Calculated properties

Task: estimate the DFT (PBE) result for CuAu-ordered GaP0.5As0.5 (+1.6% equibiaxial strain in (001)).
Answer: strain normal to the (001) plane -1.348 %

Q: What does DFT (PBEsol) give for InLiCs2Cl6 (space group P4/mmm) (-1.6% equibiaxial strain in (001))?
A: The strain normal to the (001) plane is 1.540 %.

Task: estimate the DFT (PBE) result for AlGa6InN8 (space group P-42m) (+2.4% equibiaxial strain in (001)).
Answer: strain normal to the (001) plane -2.659 %

Q: What does DFT (PBEsol) give for ordered Hf0.5Zr0.5N (space group P4mm) (-1% equibiaxial strain in (001))?
A: The strain normal to the (001) plane is 0.373 %.

Task: estimate the DFT (PBEsol) result for ordered Cd0.2Mg0.8O (space group I-4m2) (-2.4% equibiaxial strain in (001)).
Answer: strain normal to the (001) plane 3.551 %

Q: What does r2SCAN meta-GGA give for K2PdCl4 (space group P4/mmm) (+1.5% biaxial strain in the (001) plane)?
A: The strain normal to the (001) plane is -0.933 %.

Q: What does DFT (PBE) give for BiYNa (space group I4/mmm) (-1.5% equibiaxial strain in (001))?
A: The strain normal to the (001) plane is 0.640 %.

Task: estimate the DFT (PBEsol) result for V2Nb3N5 (space group I4/mmm) (-1% equibiaxial strain in (001)).
Answer: strain normal to the (001) plane 0.678 %

Task: estimate the DFT (PBEsol) result for Zr2N (space group P42/mnm) (-1.5% biaxial strain in the (001) plane).
Answer: strain normal to the (001) plane 0.896 %

Q: What does r2SCAN meta-GGA give for rutile vanadium dioxide (space group P4_2/mnm) (-0.5% equibiaxial strain in (001)) (remark: doubtful)?
A: The strain normal to the (001) plane is 0.401 %.

Task: estimate the DFT (PBE) result for GaIn2As3 (space group I-4m2) (-2.4% equibiaxial strain in (001)).
Answer: strain normal to the (001) plane 2.353 %

Task: estimate the DFT-LDA result for TiHfCaBaO6 (space group I-4) (-4.5% equibiaxial strain in (001)).
Answer: strain normal to the (001) plane 3.543 %